First-principles data

low-cristobalite SiO2(101) (single-silanol coverage: 4.9 nm⁻²), gain peak (mostly the O-H stretch of weakly hydrogen-bonded OH bonded to Si) in the infrared difference spectrum (after less before, reacting groups only, field normal to the surface, 20 cm-1 line width) of the step O-SiMe3* + ZrCl4 → O-ZrCl3* + SiMe3Cl (earlier: SiMe3(NMe2) binds at O-H and loses NMe2 as HNMe2), 1.6 nm² cell; r2SCAN+rVV10 (remark: not checked against measurements; the product may have lower forms); IR intensity gained per cell (single-line equivalent at equal height): 56 km/mol
monoclinic HfO2, nitrogen–indium complex (NO–InHf), in its lowest form at each charge; HSE (remark: not checked against measurements); (+3/+1) transition level above the valence band: 1.63 eV; dε(+3/+1)/dP, referenced to the VBM: -13 meV/GPa; shift per unit pressure of the (+3/+1) trap depth measured from the conduction band edge, EC − ET: 14 meV/GPa
Zn2SnO4 (P4122):F_O 3.12%, 1.5×10²¹ cm⁻³, periodic array of neutral dopants, site beside 3 Zn and 1 Sn, at the undoped r2SCAN lattice, site symmetry 1, no spin-orbit coupling; LAK on r2SCAN geometries (remark: the same calculation in HSE06 missed its lab check; another form is close in energy, and other methods may prefer it); c-axis optical effective mass of the undoped host at the same electron density in the rigid-band approximation: 0.460 m_0; optical effective mass for E ⊥ c (pure host, rigid bands, equal electron count): 0.470 m_0
gas-phase protolysis of the rhodium amidinate Rh(Me-amd)(CO)2 by CH3SH to give Rh(CH3S)(CO)2 + HMe-amd, HMe-amd: N,N'-dimethylacetamidine, Me-amd: N,N'-dimethylacetamidinate; transition-state theory with Eckart tunneling on ωB97M-V//ωB97X-D3(BJ) (remark: this method missed its lab check on rates); log₁₀ reaction probability per collision (100 °C, high-pressure limit): -8.5; log₁₀ reaction probability per collision (200 °C, high-pressure limit): -7.9; log₁₀ reaction probability per collision (300 °C, high-pressure limit): -7.5; log₁₀ reaction probability per collision (400 °C, high-pressure limit): -7.2
zinc-blende SiGe (F-43m), Ag on Si's site, an ordered alloy, charge 0, spin 1/2, about Cs symmetry, nucleus: Ge with 3 Si at 2.38 to 2.40 Å and 1 Ag at 2.54 Å, with the most spin, mean of 2 alike; DD-PBE0 on HSE06 geometries (remark: not the lowest state that a search found; not HSE06's ground state; may be spin-contaminated; sensitive to the k-mesh); site spin magnetisation (Voronoi-cell integration): 0.196 electrons
zinc-blende InP (F-43m), oxygen–nitrogen complex (OP–NP), charge 0, spin 1/2, about Cs symmetry, nucleus: P with 4 In at 2.55 to 2.63 Å, 2.63 Å from the atom with the most spin, mean of 2 alike; r2SCAN on HSE06 geometries; site spin magnetisation (Voronoi-cell integration): 0.072 electrons
diamond cubic Si, antimony–gold complex (SbSi–AuSi), charge -1, spin 1/2, about Cs symmetry, nucleus: Si with 3 Si at 2.32 to 2.37 Å and 1 Au at 2.37 Å, 2.37 Å from the atom with the most spin, mean of 2 alike; HSE; site spin magnetisation (Voronoi-cell integration): 0.186 electrons; l = 0 projected spin population in the atom's PAW sphere: 0.013 electrons; spin-up minus spin-down p occupation in the atom's PAW sphere: 0.068 electrons; atomic d spin population ρd (PAW sphere): 0.001 electrons
rupture of the silicon–carbon bond of the low-k organosilicate model compound Si(OH)3-CH3 by the F⁻ anion in an aqueous medium, 1 further explicit water, etchant at 1 mol/L, associative path; ωB97M-V/SMD//B3LYP-D4 (remark: this method missed its lab check; with so few waters the separated reactants lie too high, so the etchant seems too reactive); ΔG of the reactant complex vs. separated reactants (25 °C): -10.3 kJ mol⁻¹; Gibbs energy of activation Δ‡G for TS1 measured from the isolated reactants (formation of the Si-F bond, 25 °C): 14.2 kJ mol⁻¹; free energy of the adduct intermediate relative to the isolated reactants at 25 °C: 8.6 kJ mol⁻¹; Gibbs energy at 25 °C of the second activated complex (Si–C bond scission and 2 hydrogen transfers) taking the separated reactants as zero: 124.6 kJ mol⁻¹; product-complex free energy at 25 °C, referenced to the free reactants: -95.9 kJ mol⁻¹